gas-phase conversion of ZrCl4 to Zr(NH2NH)Cl3 via protonolysis by N2H4 with release of HCl by PBE0-D3(BJ)//ωB97X-D3(BJ) (remark: the same calculation in ωB97M-V missed its lab check on transition metals' reaction enthalpies) → reaction enthalpy at 298 K 18.5 kJ/mol
*CH2CHCH → *CHCHCH + *H over Co(0001) by optB88-vdW//rev-vdW-DF2 (remark: not checked against measurements) → reaction energy (each species adsorbed separately) -0.07 eV
amorphous In-Ga-O with In:Ga = 1:1, O atom (bonded to 2 In and 1 Ga; 2.60 Å from the defect) at interstitial H (charge -1; as H on metal; nearest metals Ga at 1.6 Å, In at 1.8 Å, Ga at 3.3 Å, In at 3.3 Å and In at 3.5 Å) by HSE06 on r²SCAN geometries (remark: such values missed their lab check; a learned potential made the glass; usually not the lowest form at this charge; includes a lasting rearrangement of the glass) → quadrupole coupling C_Q of ¹⁷O 6.23 MHz
gas-phase ion-pair formation e⁻ + Se(NHMe)2 → Se(NHMe)⁻ + NHMe⁺ (rearranged) + e⁻ by r²SCAN-D4//ωB97X-D3(BJ) (remark: not checked against measurements) → thermochemical threshold energy at 0 K 6.80 eV